## m-hafnium(IV) oxide, S substitutional on O neighboring a W substitutional on Hf, charge 0, spin 1, on the O site with 3 Hf at a mean 2.08 Å, about C1 symmetry, nucleus: Hf with 7 O at 2.04 to 2.26 Å, 3.35 Å from the atom with the most spin
HSE06 hybrid DFT results
spin density integrated over the atom's Voronoi cell: 0.004 electrons
d-projected spin magnetization within the atom's PAW sphere: 0.004 electrons

## 4H-carborundum (P63mc, No. 186), P substitutional on Si neighboring an interstitial F atom, 4H polytype, charge +1, spin 1/2, on the quasi-cubic site of Si, about C1 symmetry, nucleus: F with 1 Si at 1.64 Å, part of the defect, 2.02 Å from the atom with the most spin
PBEsol on HSE06 geometries results
remark: this charge is never the stable one
spin density integrated over the atom's Voronoi cell: 0.091 electrons

## baddeleyite (zirconium(IV) oxide), N substitutional on O neighboring a Nb substitutional on Zr, charge -1, spin 1/2, on the O site with 4 Zr at a mean 2.21 Å, about C1 symmetry, nucleus: Zr with 7 O at 2.05 to 2.28 Å, 3.43 Å from the atom with the most spin
PBEsol on HSE06 geometries results
spin density integrated over the atom's Voronoi cell: 0.012 electrons

## HfZrO4 (Pc), Al on Zr's site next to Y on Hf's site, polar orthorhombic phase, Hf and Zr in alternate (001) planes, charge -1, spin 1/2, about C1 symmetry, nucleus: Hf with 7 O at 2.01 to 2.29 Å, 3.22 Å from the atom with the most spin
r²SCAN on HSE06 geometries results
remark: this charge is never the stable one
spin density integrated over the atom's Voronoi cell: -0.003 electrons

## diamond cubic elemental silicon (Fd-3m, No. 227), In substitutional neighboring a Te substitutional, charge 0, spin 1/2, about C3v symmetry, nucleus: Si with 4 Si at 2.36 Å, 4.48 Å from the atom with the most spin, mean of 3 alike
PBEsol on HSE06 geometries results
remark: the cell is far too small for this state
spin density integrated over the atom's Voronoi cell: 0.004 electrons